{"compound": "Zn3Se2S", "space_group": "I-4m2", "method": "DFT-PBEsol", "density [g/cm³]": 5.015, "mean distance to the nearest neighbour [Å]": 2.387, "mean distance from S to its 4 nearest neighbours [Å]": 2.345}
{"compound": "orthorhombic U₂Ce₂B₃C₅", "space_group": "No. 25", "method": "DFT-r2SCAN", "density [g/cm³]": 9.561, "mean distance to the nearest neighbour [Å]": 1.817, "lattice constant a [Å]": 3.303, "lattice constant b [Å]": 3.719, "lattice constant c [Å]": 12.00, "mean distance from U to its 11 nearest neighbours [Å]": 2.659}
{"compound": "monoclinic Nb₈BC₃", "space_group": "No. 12", "method": "DFT-r2SCAN", "density [g/cm³]": 7.694, "mean distance to the nearest neighbour [Å]": 2.178, "lattice constant a [Å]": 9.929, "lattice constant b [Å]": 6.208, "lattice constant c [Å]": 7.428, "β of the conventional cell [°]": 131.9}
{"compound": "Si11Ge", "space_group": "C2", "method": "DFT-r2SCAN", "density [g/cm³]": 2.852, "mean distance to the nearest neighbour [Å]": 2.374, "lattice constant a [Å]": 8.035, "lattice constant b [Å]": 8.062, "lattice constant c [Å]": 6.859, "β of the conventional cell [°]": 90.29}